Relaxed structures from a DFT study of W substituting for Al at the Σ7 (321)[-111] symmetric tilt grain boundary in CsCl-type RuAl

They can include metastable forms and reference structures, such as a clean host or a free molecule. Learned potentials proposed many of the starting structures, and made any amorphous part.

A slab (Al89Ru90W, net moment 8.1 μB), relaxed in r2SCAN with the first 24 atoms held:
180
Lattice="8.6113 -6.4441 0 6.889 6.4441 0 0 0 36.19" pbc="T T F"
Al 6.046 -1.102 15.931
Al 11.212 -1.102 15.931
Al 7.768 5.342 15.931
Ru 3.434 -1.059 16.024
Ru 8.601 -1.059 16.024
Ru 13.768 -1.059 16.024
Ru 1.659 0.991 17.229
Ru 6.826 0.991 17.229
Ru 11.992 0.991 17.229
Al 7.652 -5.491 17.29
Al 4.207 0.953 17.29
Al 9.374 0.953 17.29
Ru 6.867 -3.093 17.421
Ru 12.033 -3.093 17.421
Ru 8.589 3.351 17.421
Al 4.282 -3.061 17.555
Al 9.449 -3.061 17.555
Al 6.005 3.383 17.555
Ru 3.332 -0.911 18.633
Ru 8.499 -0.911 18.633
Ru 13.665 -0.911 18.633
Al 5.945 -0.894 18.704
Al 11.111 -0.894 18.704
Al 7.667 5.55 18.704
Al 7.63 -5.663 6.506
Al 4.185 0.781 6.506
Al 9.352 0.781 6.506
Ru 1.623 0.767 6.578
Ru 6.79 0.766 6.578
Ru 11.957 0.766 6.578
Ru 5.245 -1.435 7.225
Ru 10.412 -1.435 7.225
Ru 6.967 5.009 7.225
Al 2.676 -1.514 7.281
Al 7.843 -1.515 7.281
Al 13.009 -1.515 7.281
Ru 8.778 -3.811 7.876
Ru 5.333 2.633 7.876
Ru 10.5 2.633 7.876
Al 6.172 -3.742 7.994
Al 11.339 -3.742 7.994
Al 7.895 2.702 7.994
Ru 3.468 0.365 8.843
Ru 8.634 0.365 8.843
Ru 13.801 0.365 8.843
Al 0.883 0.329 8.906
Al 6.049 0.329 8.906
Al 11.216 0.329 8.906
Ru 6.951 -1.952 9.628
Ru 12.118 -1.952 9.628
Al 4.359 -1.943 9.615
Al 9.526 -1.943 9.615
Al 6.081 4.501 9.615
Ru 8.673 4.492 9.628
Al 7.851 -4.229 10.344
Al 4.406 2.215 10.344
Al 9.573 2.215 10.344
Ru 10.42 -4.228 10.375
Ru 6.976 2.216 10.375
Ru 12.142 2.216 10.375
Al 2.618 -0.106 11.22
Ru 5.198 -0.102 11.215
Al 7.785 -0.106 11.221
Ru 10.365 -0.101 11.215
Al 12.951 -0.106 11.22
Ru 6.92 6.343 11.215
Ru 3.466 -2.402 12.016
Al 6.037 -2.399 12.049
Ru 8.633 -2.402 12.016
Al 11.204 -2.399 12.049
Ru 5.188 4.042 12.016
Al 7.759 4.045 12.049
Al 9.551 -4.683 12.733
Al 6.107 1.761 12.733
Al 11.274 1.761 12.733
Ru 6.961 -4.679 12.75
Ru 3.516 1.765 12.75
Ru 8.683 1.765 12.75
Ru 1.737 -0.559 13.602
Al 4.332 -0.572 13.589
Ru 6.904 -0.559 13.602
Al 9.498 -0.572 13.589
Ru 12.071 -0.558 13.602
Al 14.665 -0.571 13.588
Al 7.701 -2.863 14.444
Al 4.256 3.582 14.444
Al 9.423 3.581 14.445
Ru 5.108 -2.897 14.514
Ru 10.275 -2.897 14.514
Ru 6.83 3.547 14.514
Al 2.776 1.297 15.031
Al 7.943 1.297 15.032
Al 13.11 1.297 15.032
Ru 8.77 -5.151 15.141
Ru 5.325 1.293 15.141
Ru 10.492 1.293 15.141
Ru 8.636 -4.948 19.428
Ru 5.193 1.496 19.434
Ru 10.36 1.496 19.434
Al 2.626 1.494 19.509
Al 7.792 1.492 19.511
Al 12.959 1.495 19.508
Ru 10.236 -2.686 20.147
Ru 6.788 3.756 20.15
Ru 5.066 -2.687 20.15
Al 7.638 -2.704 20.171
Al 4.194 3.738 20.177
Al 9.358 3.738 20.171
Ru 1.687 -0.38 21.026
Al 4.281 -0.356 21.034
Ru 6.852 -0.378 21.031
Al 9.448 -0.359 21.035
Ru 12.02 -0.377 21.025
Al 14.614 -0.357 21.029
Ru 6.863 -4.503 21.829
Al 9.442 -4.521 21.819
Ru 3.411 1.936 21.837
Al 6.004 1.926 21.845
Ru 8.584 1.935 21.834
Al 11.171 1.923 21.843
Ru 3.393 -2.217 22.572
Al 5.968 -2.219 22.584
Ru 8.564 -2.219 22.58
Al 11.135 -2.216 22.575
Ru 5.114 4.234 22.582
Al 7.686 4.224 22.581
Ru 8.583 -6.349 23.428
Al 2.554 0.077 23.411
Ru 5.131 0.087 23.442
Al 7.72 0.084 23.425
Ru 10.306 0.082 23.439
Al 12.898 0.094 23.405
Ru 10.305 -4.065 24.216
Al 7.723 -4.048 24.213
Al 4.291 2.398 24.203
Ru 6.862 2.382 24.23
Al 9.449 2.388 24.213
Ru 12.03 2.372 24.219
Al 4.263 -1.792 24.965
Ru 6.84 -1.767 24.989
Al 9.413 -1.763 24.975
Ru 12.007 -1.761 24.993
Al 5.985 4.686 24.976
Ru 8.569 4.683 24.976
Al 0.842 0.53 25.833
Ru 3.435 0.543 25.813
Al 6.039 0.547 25.847
Ru 8.605 0.541 25.826
Al 11.191 0.553 25.849
Ru 13.76 0.552 25.815
Al 5.984 -3.602 26.614
Ru 8.59 -3.614 26.616
W 11.179 -3.61 26.635
Ru 5.164 2.837 26.601
Al 7.756 2.842 26.614
Ru 10.315 2.834 26.597
Al 2.523 -1.335 27.302
Al 7.674 -1.318 27.321
Al 12.881 -1.292 27.334
Ru 5.098 -1.282 27.351
Ru 10.269 -1.292 27.37
Ru 6.844 5.142 27.36
Al 7.765 -5.434 28.209
Al 4.346 1.032 28.233
Al 9.498 1.059 28.224
Ru 1.759 0.957 28.305
Ru 6.941 0.994 28.319
Ru 12.094 0.986 28.319
Al 4.332 -3.159 28.932
Al 9.479 -3.186 28.998
Ru 6.893 -3.107 28.987
Ru 12.058 -3.084 28.992
Al 6.056 3.293 28.953
Ru 8.621 3.365 29.004
Ru 3.259 -0.895 29.643
Ru 8.464 -0.889 29.636
Al 5.851 -0.881 29.678
Ru 13.611 -0.878 29.669
Al 11.003 -0.844 29.713
Al 7.536 5.562 29.724

A slab (Al89Ru90W, net moment 6.9 μB), relaxed in r2SCAN with the first 24 atoms held:
180
Lattice="8.6113 -6.4441 0 6.889 6.4441 0 0 0 36.19" pbc="T T F"
Al 6.046 -1.102 15.931
Al 11.212 -1.102 15.931
Al 7.768 5.342 15.931
Ru 3.434 -1.059 16.024
Ru 8.601 -1.059 16.024
Ru 13.768 -1.059 16.024
Ru 1.659 0.991 17.229
Ru 6.826 0.991 17.229
Ru 11.992 0.991 17.229
Al 7.652 -5.491 17.29
Al 4.207 0.953 17.29
Al 9.374 0.953 17.29
Ru 6.867 -3.093 17.421
Ru 12.033 -3.093 17.421
Ru 8.589 3.351 17.421
Al 4.282 -3.061 17.555
Al 9.449 -3.061 17.555
Al 6.005 3.383 17.555
Ru 3.332 -0.911 18.633
Ru 8.499 -0.911 18.633
Ru 13.665 -0.911 18.633
Al 5.945 -0.894 18.704
Al 11.111 -0.894 18.704
Al 7.667 5.55 18.704
Al 7.63 -5.663 6.506
Al 4.186 0.781 6.506
Al 9.353 0.781 6.506
Ru 1.624 0.767 6.578
Ru 6.79 0.767 6.578
Ru 11.957 0.767 6.578
Ru 5.246 -1.435 7.225
Ru 10.413 -1.435 7.225
Ru 6.968 5.009 7.225
Al 2.677 -1.514 7.281
Al 7.844 -1.515 7.281
Al 13.011 -1.515 7.281
Ru 8.778 -3.811 7.876
Ru 5.334 2.633 7.876
Ru 10.501 2.633 7.876
Al 6.173 -3.741 7.994
Al 11.34 -3.741 7.994
Al 7.895 2.703 7.994
Ru 3.469 0.365 8.843
Ru 8.635 0.365 8.843
Ru 13.802 0.365 8.843
Al 0.883 0.329 8.906
Al 6.05 0.329 8.906
Al 11.217 0.329 8.906
Ru 6.952 -1.952 9.628
Ru 12.119 -1.952 9.628
Al 4.36 -1.943 9.615
Al 9.527 -1.943 9.614
Al 6.082 4.501 9.615
Ru 8.674 4.492 9.628
Al 7.852 -4.228 10.344
Al 4.407 2.216 10.344
Al 9.574 2.216 10.344
Ru 10.421 -4.228 10.375
Ru 6.976 2.216 10.375
Ru 12.143 2.216 10.375
Al 2.618 -0.106 11.221
Ru 5.199 -0.101 11.215
Al 7.785 -0.106 11.221
Ru 10.366 -0.101 11.215
Al 12.952 -0.106 11.221
Ru 6.921 6.343 11.215
Ru 3.467 -2.401 12.016
Al 6.037 -2.399 12.049
Ru 8.633 -2.402 12.016
Al 11.204 -2.399 12.049
Ru 5.189 4.043 12.016
Al 7.76 4.045 12.049
Al 9.552 -4.683 12.733
Al 6.108 1.762 12.733
Al 11.274 1.762 12.733
Ru 6.961 -4.679 12.75
Ru 3.517 1.765 12.75
Ru 8.684 1.765 12.75
Ru 1.738 -0.558 13.602
Al 4.332 -0.571 13.589
Ru 6.904 -0.558 13.602
Al 9.499 -0.571 13.589
Ru 12.071 -0.558 13.602
Al 14.666 -0.571 13.589
Al 7.701 -2.862 14.444
Al 4.257 3.582 14.444
Al 9.424 3.582 14.444
Ru 5.109 -2.897 14.514
Ru 10.275 -2.897 14.514
Ru 6.831 3.548 14.514
Al 2.777 1.297 15.032
Al 7.944 1.297 15.031
Al 13.111 1.297 15.032
Ru 8.77 -5.15 15.142
Ru 5.326 1.294 15.142
Ru 10.493 1.294 15.141
Ru 8.641 -4.947 19.432
Ru 5.197 1.497 19.433
Ru 10.362 1.497 19.433
Al 2.629 1.495 19.509
Al 7.795 1.493 19.511
Al 12.961 1.493 19.509
Ru 5.068 -2.689 20.149
Ru 10.236 -2.687 20.15
Al 7.638 -2.706 20.171
Al 4.194 3.738 20.171
Al 9.361 3.738 20.174
Ru 6.791 3.755 20.151
Ru 1.686 -0.379 21.023
Al 4.283 -0.358 21.029
Ru 6.853 -0.378 21.029
Al 9.449 -0.356 21.029
Ru 12.02 -0.378 21.027
Al 14.614 -0.357 21.025
Ru 6.865 -4.507 21.832
Al 9.453 -4.516 21.841
Ru 3.421 1.936 21.832
Al 6.007 1.922 21.847
Ru 8.587 1.937 21.836
Al 11.173 1.925 21.842
Ru 3.398 -2.216 22.578
Al 5.97 -2.216 22.581
Ru 8.565 -2.214 22.573
Al 11.137 -2.222 22.583
Ru 5.121 4.229 22.572
Al 7.696 4.225 22.588
Ru 8.577 -6.354 23.423
Al 2.546 0.075 23.396
Ru 5.124 0.087 23.439
Al 7.719 0.082 23.416
Ru 10.3 0.088 23.432
Al 12.885 0.082 23.412
Ru 10.318 -4.075 24.225
Al 7.735 -4.046 24.21
Al 4.287 2.399 24.208
Ru 6.862 2.384 24.227
Al 9.451 2.4 24.219
Ru 12.032 2.382 24.217
Al 4.256 -1.769 24.98
Ru 6.837 -1.764 24.985
Al 9.42 -1.77 24.971
Ru 12.012 -1.762 24.981
Al 5.989 4.689 24.963
Ru 8.575 4.697 25
Al 0.84 0.543 25.831
Al 6.036 0.546 25.824
Ru 8.596 0.545 25.815
Ru 13.762 0.542 25.801
Al 11.191 0.555 25.839
Ru 3.434 0.555 25.852
Al 6.015 -3.629 26.601
Ru 8.594 -3.613 26.593
Al 11.165 -3.581 26.603
Ru 5.152 2.836 26.598
Al 7.737 2.844 26.605
Ru 10.321 2.844 26.603
Al 7.716 -1.334 27.322
Ru 10.293 -1.293 27.347
Al 12.86 -1.311 27.308
Al 2.53 -1.324 27.366
Ru 5.145 -1.308 27.354
Ru 6.827 5.139 27.357
Al 7.752 -5.424 28.191
W 4.291 0.984 28.235
Al 9.526 1.024 28.191
Ru 1.725 1.02 28.286
Ru 6.92 0.975 28.299
Ru 12.11 0.985 28.314
Al 4.318 -3.154 28.942
Al 9.475 -3.128 28.936
Ru 6.88 -3.105 28.973
Ru 12.089 -3.127 28.987
Al 6.058 3.253 28.976
Ru 8.6 3.313 28.971
Ru 13.634 -0.927 29.642
Ru 8.479 -0.848 29.644
Ru 3.383 -0.867 29.705
Al 5.909 -0.882 29.734
Al 11.025 -0.841 29.697
Al 7.634 5.557 29.673
